{"formula": "Cr2N (dichromium nitride)", "sg": "P-31m, trigonal", "case": "(10-11) facet", "xc": "r²SCAN", "surface energy [J/m²]": 1.96}
{"formula": "Th2N2Te", "sg": "P-3m1", "case": "compare: structure", "xc": "PBEsol against the same structure", "energy in PBEsol above the lower structure in its try's report [meV per atom]": 78}
{"formula": "CaY4Pd2Bi", "sg": "I4/mcm, tetragonal", "xc": "r²SCAN", "formation energy [eV per atom]": -0.75}
{"formula": "Ga5Al(BO3)6", "sg": "P-3, trigonal", "xc": "r²SCAN", "formation energy [eV per atom]": -2.44}